Calculated properties

According to r2SCAN with HSE06 band edges, S vacancy in Mg6Se5S (space group C2/m) (remark: further charges may be stable) has an emission width at 300 K (hole capture at charge +1) of 0.51 eV.